Simulation summary

## θ-aluminium oxide [C2/m, No. 12], N atom occupying an O lattice site, charge 0, spin 1/2, on the O site with 3 Al at a mean 1.79 Å, about Cs symmetry
DD-PBE0 on HSE06 geometries results
net spin on all the Al atoms: 0.00 electrons
net spin on all the N atoms: 0.87 electrons
net spin on all the O atoms: 0.13 electrons